Q: What does CCSD(T)//ωB97X-D3(BJ) give for gas-phase abstraction from AlCl3 by SiCl3 to form AlCl2 and SiCl4?
A: The reaction enthalpy ΔH_r (298 K) is 27.1 kJ mol⁻¹.

Task: estimate the ωB97M-V/C-PCM//B3LYP-D4 with no outer waters result for the formation of [Zr(C2H3O2)(OH)3(H2O)2] and H2O from [Zr(OH)4(H2O)2] and C2H4O2 in aqueous solution (ligand, in any protonation state: acetate) (remark: not checked against measurements, and ωB97M-V/SMD's mean absolute error on binding constants is 8.1 log units).
Answer: log K_eq at 25 °C 4.5

Task: estimate the r2SCAN ΔSCF on r2SCAN+rVV10 geometries result for a surface Si atom (bonded to H and 3 N; 2.2 Å below the adsorbate-free surface's top heavy atom) beside reacted SiHMe3 (split into C3H9Si (on N) and H (on Si)) on amorphous Si3N4 (NH2: 4.3 nm⁻², NH: 4.3 nm⁻²) (coverage 0.86 per nm²) (remark: its lab check passed, but had no case like this; one small patch, and a learned potential made the glass; the surface is metastable, as it has a lower form; other products may be lower).
Answer: Si 2p3/2 binding energy (referenced to the vacuum level of the adsorbate-free surface, calibrated to one measured line) 104.69 eV, Si 2p3/2 binding energy shift relative to the substrate peak -0.54 eV, ΔBE_initial(Si 2p3/2) vs. substrate peak -0.61 eV and Si 2p3/2 final-state shift vs. the substrate line 0.07 eV

Task: estimate the ωB97M-V without VV10//ωB97X-D3(BJ) result for gaseous IrMeCl (name: chloro(methyl)iridium) (remark: a ground state's spin is unsure).
Answer: dipole moment 3.07 D

Q: What does ωB97M-V/SMD//B3LYP-D4 give for H3O⁺-mediated Ga–As bond hydrolysis in GaCl2(H2O)–AsH2 (GaAs cluster model) in aqueous solution (3 further explicit waters, etchant at 1 mol/L, hydrolysis) (remark: this method missed its lab check; the metal has fewer neighbors than in many solids, so may react far more easily than its film; the metal may hold too few waters; ωB97M-V's barriers on metals are below measured ones)?
A: The in vacuo electronic energy contribution to the free energy of activation at 25 °C is 5.4 kJ mol⁻¹, the continuum solvation contribution to the Gibbs energy of activation at 25 °C is 2.4 kJ mol⁻¹, the ΔZPVE term in ΔG‡ (25 °C) is -1.0 kJ mol⁻¹, the thermal enthalpy contribution to the Gibbs free energy of activation at 25 °C is -4.1 kJ mol⁻¹ and the −TΔS‡ at 25 °C is 63.9 kJ mol⁻¹.

Task: estimate the r2SCAN+rVV10 result for the reaction SiCl2(g) + CH3* → CH2(SiHCl2)* (insertion in a surface bond) at a surface C atom at a step's edge on otherwise H-passivated 4H-SiC(0001) surface with bilayer-high steps (a neighbouring C bears H, 2.62 nm² cell) (remark: not checked against measurements).
Answer: E_a from the adsorbed state 1.98 eV, transition state energy with respect to the isolated reactants 1.47 eV, activation energy of the reverse reaction 3.09 eV and ΔE‡_overall, largest rise from any state to a subsequent one 1.98 eV

Q: What does scalar-relativistic MP2 give for an isolated neutral Mn–Lu atom pair (lowest electronic state found, head-on collision, by centre-of-mass energy) (remark: not checked against measurements)?
A: The classical turning point at 100 eV is 1.024 Å and the classical turning point at 300 eV is 0.829 Å.

Q: What does RPBE on rescaled r2SCAN geometries give for F trapped at a vacancy in Cu (Fm-3m) (F next to 12 Cu) (remark: not checked against measurements)?
A: The binding energy E_b between the vacancy and the F interstitial (zero-point vibrations omitted, positive if binding is favourable) is 1.86 eV.

Q: What does r2SCAN-D4//ωB97X-D3(BJ) give for the gas-phase protolysis Ir(EtCp)(chd) + HI → Ir(chd)I + EtCpH (EtCpH: 1-ethylcyclopentadiene, chd: 1,3-cyclohexadiene) (remark: the same calculation in ωB97M-V missed its lab check on transition metals' reaction enthalpies)?
A: The reaction enthalpy ΔH_r (298 K) is 67.6 kJ mol⁻¹.

Q: What does r2SCAN+rVV10//rev-vdW-DF2 give for W(C2H4)Cl4* dissociation into WCl4* and C2H4* on W(110) (remark: the same calculation in rev-vdW-DF2 missed its lab check)?
A: The transition-state energy relative to the adsorbed reactant is 0.66 eV.

Task: estimate the GGA-PBEsol result for thiospinel Rh2CuS4 (r2SCAN structure).
Answer: ρλ at constant λ 25.7 ×10⁻¹⁶ Ω m²

Q: What does rev-vdW-DF2 give for rock-salt ScP (No. 225) (remark: not checked against measurements)?
A: The enthalpy of formation at 298 K from solid Sc and black phosphorus (harmonic approximation) is -1.581 eV/atom.

Task: estimate the LC-ωPBE-D3(BJ)/SMD//B3LYP-D4 result for the breaking of the Si-Ge bond in a cluster model of SiGe, Si(GeH3)2(OH)-GeH3, on reaction with HF in the aqueous phase (3 further explicit waters, etchant at 1 mol/L, associative path) (remark: this method missed its lab check; in ωB97M-V/SMD it lies below a neighboring minimum, so is no barrier from that side).
Answer: free energy of TS1 with respect to the isolated reactants at 25 °C (Si–F formation with 2 H transfers) 61.8 kJ mol⁻¹ and ΔG(TS3, 2 H transfers) vs. separated reactants at 25 °C 72.9 kJ mol⁻¹

Task: estimate the ωB97X-D3(BJ) result for the gas-phase ligand exchange Rh(acac)3 + BH3 → RhH(acac)2 + BH2OC(CH3)(CHC(CH3)(O)) (acac: acetylacetonate).
Answer: length of the newly formed Rh–H bond in the first product 1.49 Å, Mayer bond order (MBO) of the newly formed Rh–H bond in the first product 0.98, Rh Hirshfeld charge (first product) 0.45 e, interatomic distance R(B-O) of the newly created bond in the second product 1.53 Å, MBO(B–O) for the new bond in the second product 1.58 and net charge on B in the second product from Hirshfeld population analysis 0.06 e

Q: What does r²SCAN give for hexagonal ZnO (P63mc) in which In substitutes for 1.39% of the Zn (dopant concentration 5.9×10²⁰ cm⁻³) (periodic array of neutral dopants, at the undoped r2SCAN lattice, no spin-orbit coupling) (remark: not checked against measurements)?
A: The ε_F − ε_c for rigid undoped-host bands at matched electron concentration is 0.869 eV and the rigid-band density of states at the Fermi level of the undoped host at the same electron concentration is 1.4e+21 per eV per cm³.

Q: What does TASK give for strained AlAs/GaAs(001) heterojunction with pseudomorphic AlAs (interface 1) (remark: the same calculation in HSE06 missed its lab check)?
A: The valence band offset (VBM of GaAs less that of AlAs) is 0.60 eV.

Task: estimate the rev-vdW-DF2//r2SCAN+rVV10 result for the reaction BH3(g) → BH2* + H* (dissociative adsorption) at the two atoms of one dimer (bare Si and bare Si) on clean Si(001)-(2×1) with one Sn atom in the nearest equivalent top-layer site not bonded to the reaction site (2.36 nm² cell) (remark: not checked against measurements).
Answer: E_ads before reaction (negative = bound) -1.94 eV and reaction energy relative to the separated reactants -1.88 eV

Task: estimate the r2SCAN-D4//ωB97X-D3(BJ) result for the gas-phase DEA channel Zr(NH2)4 + e⁻ → Zr(NH2)3⁻ + NH2 (remark: not checked against measurements).
Answer: thermodynamic threshold energy at 0 K 4.03 eV

Task: estimate the rev-vdW-DF2 result for the band of the Si-H stretch of SiH3 bonded to Si (the higher in wavenumber of 2 such; one mode per cell) at the reacting site after the step Si2H6(g) → Si2H5* + H* (at the two atoms of one dimer (bare Si and bare C)) on (2×1) reconstruction of clean Si(001) (2.4 nm² cell) (remark: the product may have lower forms).
Answer: d_avg of the bonds involved in the stretching mode 1.498 Å

Q: What does r2SCAN on r2SCAN+rVV10 geometries give for an isolated slab with 6 metal-atom layers built from bulk ferroelectric Pca21 ZrO2 in the (010) orientation (polar axis c, with 2 × (O replaced by NH) on each face per 27 Å² cell) (remark: not checked against measurements; sensitive to the arrangement of H)?
A: The magnitude of the vacuum-level offset between the two faces is 0.00 eV.

Task: estimate the transition-state theory on ωB97M-V//r2SCAN+rVV10 (no better than guessing on published processes) result for the initial uptake of BCl3 with no inhibitor on Ge(100)-(2×1) with H-Ge-Ge-H dimers versus OH-terminated amorphous SiO2 (4.1 groups/nm²) (precursor at 10 Pa) (remark: r2SCAN+rVV10 missed its lab check on sticking probabilities; first steps on ideal surfaces, not a film's selectivity; one patch of a glass that a learned potential made; the limits are for a further step that takes 1 s or no time; the slab has a lower form; this approach missed its lab check on selectivity).
Answer: lower limit of the log10 uptake rate ratio (H-terminated Ge/SiO2) at 400 °C -12.8, lower limit of the log10 uptake rate ratio (H-terminated Ge/SiO2) at 500 °C -11.1, lower limit of the log10 uptake rate ratio (H-terminated Ge/SiO2) at 600 °C -9.7, upper limit at 400 °C of log10(uptake rate on H-terminated Ge / uptake rate on SiO2) -5.1, upper limit at 500 °C of log10(uptake rate on H-terminated Ge / uptake rate on SiO2) -4.4 and upper limit at 600 °C of log10(uptake rate on H-terminated Ge / uptake rate on SiO2) -3.8

Task: estimate the harmonic transition-state theory on r2SCAN+rVV10//rev-vdW-DF2 result for the reaction Ru(dmbd)(CO)2* → Ru(dmbd)(CO)* + CO* on Al-terminated RuAl(100) (dmbd: 2,3-dimethylbutadiene) (remark: the same calculation in rev-vdW-DF2 missed its lab check on barriers).
Answer: log₁₀ of the forward rate constant k_f (s⁻¹) at 200 °C 7.4, log₁₀ of the forward rate constant k_f (s⁻¹) at 300 °C 8.1, log₁₀ of the forward rate constant k_f (s⁻¹) at 400 °C 8.5 and log10(k_rev/s⁻¹) at 300 °C, per site at unit coverages 6.6

Task: estimate the optB88-vdW//rev-vdW-DF2 result for CH3C(CH)NH2(a) → CH3C(CH)NH(a) + H(a) on NiAl(110)-Al/Ni (remark: not checked against measurements).
Answer: ΔE_rxn (species adsorbed separately) -0.36 eV

Task: estimate the binary-encounter-Bethe (BEB) theory on Hartree-Fock orbitals with an ωB97M-V threshold result for gaseous GaF2 (name: gallium difluoride) (remark: not checked against measurements).
Answer: 12 eV total electron ionisation (EI) cross-section 0.0829 Å², 15 eV total electron ionisation (EI) cross-section 0.245 Å², 20 eV total electron ionisation (EI) cross-section 0.830 Å², 30 eV total electron ionisation (EI) cross-section 2.17 Å², 50 eV total electron ionisation (EI) cross-section 3.62 Å² and 70 eV total electron ionisation (EI) cross-section 4.27 Å²

Q: What does HSE06 on r2SCAN+rVV10 geometries give for t-phase Hf0.5Zr0.5O2 (P42/nmc) with 6.25% Y (cation-site basis) and 1.56% compensating O vacancies (O-site basis) (clamped to the polar phase's (111) plane at -2% biaxial strain, in its own lowest orientation, one quasi-random Hf15Zr15Y2O63 cell) (remark: not checked against measurements; the tetragonal cell is distorted, and is tetragonal only on average)?
A: The HOMO energy relative to the polar Pca2_1 film, anion-aligned is -0.10 eV and the conduction-band offset relative to the polar Pca21 film (anion-aligned) is 0.84 eV.

Task: estimate the DD-RSH-CAM result for Ru_In in zinc-blende InP (No. 216) (remark: less sure for a partly filled d or f shell; a charge may not be stable).
Answer: (0/-1) acceptor level above the valence band 1.43 eV and (0/-1) acceptor level below the conduction band 0.02 eV

Task: estimate the ωB97M-V//ωB97X-D3(BJ) result for gaseous Cu(iPr-amd) (name: (N,N'-diisopropylacetamidinato)copper) (remark: not checked against measurements).
Answer: adiabatic ionization energy 6.68 eV

Task: estimate the PBE0-D3(BJ)//ωB97X-D3(BJ) result for MoOCl⁻ formation by electron attachment to gas-phase MoOCl2 with loss of a neutral chlorine atom (remark: not checked against measurements; a ground state's spin is unsure).
Answer: thermodynamic threshold energy at 0 K 3.08 eV

Task: estimate the HISS + transition-state theory with a kT/h prefactor result for a Si dangling-bond defect (nearest neighbors: two O, one Si) near the Si0.75Ge0.25(110)/SiO2 interface with the Si0.75Ge0.25 epitaxially strained to Si (1.4 Å into the amorphous SiO2 from interface 1, total charge 0, reaction: Si• + HCl → Si-Cl + H) (remark: one path at one site in one model; not checked against measurements).
Answer: lg(k_f/s⁻¹), ZPE-corrected, at 125 °C 4.9, lg(k_f/s⁻¹), ZPE-corrected, at 400 °C 8.4, log10 of the reverse-reaction rate per second with zero-point vibrational energy correction, 125 °C 1.1 and log10 of the reverse-reaction rate per second with zero-point vibrational energy correction, 400 °C 6.2

Q: What does r2SCAN+rVV10 give for one CO molecule in densified glassy SiO2 (at one cell's lowest site, centred 2.99 Å from the nearest atom of the undisturbed glass, closest contact O to O 2.91 Å, at rest) (remark: the glass is a bond-switching model)?
A: The net Bader charge on the molecule is -0.01 e, the intramolecular bond distance is 1.134 Å, the maximum host-atom displacement is 0.09 Å and the strain energy of the glass network is 0.02 eV.

Q: What does LC-ωPBE-D3(BJ)/SMD//B3LYP-D4 give for the breaking of the Si-O bond in a cluster model of SiO2, Si(OSiH3)2(OH)-OSiH3, on reaction with H3PO4 in the aqueous phase (3 further explicit waters, etchant at 1 mol/L, associative path) (remark: this method missed its lab check; the change with temperature is unreliable)?
A: The per-bond log10 TST rate (rate in s⁻¹) for 1 M etchant at T = 80 °C is -0.1 and the per-bond log10 TST rate (rate in s⁻¹) for 1 M etchant at T = 160 °C is 0.2.

Q: What does HSE06 on r2SCAN geometries give for an O atom (neighbours Ga at 1.86 Å (which has 4 O), Ga at 1.91 Å (5 O), Ga at 1.98 Å (4 O); 2.23 Å from the defect) at an O vacancy holding one H (charge +1; as H on metal; the missing O was bonded to 3 Ga; nearest metals Ga at 1.8 Å, Ga at 2.0 Å, Ga at 2.3 Å, Zn at 3.2 Å and Ga at 3.3 Å) in amorphous gallium zinc oxide with an atomic Ga:Zn ratio of 2:1 (remark: such values missed their lab check; a learned potential made the glass)?
A: The oxygen-17 quadrupolar coupling C_Q is 6.00 MHz and the EFG asymmetry parameter η is 0.53.